Calculated properties

When O_i in Ba2GeO4 (P21/c) is calculated with r2SCAN with HSE06 band edges, the (+/2+) double donor level above the valence band is 0.62 eV, the (+/2+) double donor level below the conduction band is 5.20 eV, the (0/+) donor level above the valence band is 1.10 eV, the (0/+) donor level below the conduction band is 4.73 eV, the (−/0) acceptor level above the valence band is 2.49 eV and the (−/0) acceptor level below the conduction band is 3.33 eV. When Vac_In in AgIn(SO4)2 (C2/m) is calculated with r2SCAN with HSE06 band edges (remark: further charges may be stable), the no. of unpaired electrons for defect charge -2 is 1 and the no. of unpaired electrons for defect charge -3 is 0.00.